Computed values

## amorphous SiO2 with 4.1 OH per nm², dicarbonyl(cyclopentadienyl)cobalt adsorbed, 1.45 nm² cell
transition-state theory on r2SCAN+rVV10 results
remark: not checked against measurements; one patch of a glass that a learned potential made; the slab has a lower form
molecular desorption activation energy from the local Arrhenius slope at 250 °C: 0.86 eV
log10(ν$_{des}$ / s⁻¹) for desorption of the intact molecule at 250 °C: 17.5
decadic logarithm of the molecular desorption rate constant in s⁻¹ at 150 °C: 7.2
decadic logarithm of the molecular desorption rate constant in s⁻¹ at 250 °C: 9.2
decadic logarithm of the molecular desorption rate constant in s⁻¹ at 350 °C: 10.5
decadic logarithm of the molecular desorption rate constant in s⁻¹ at 450 °C: 11.4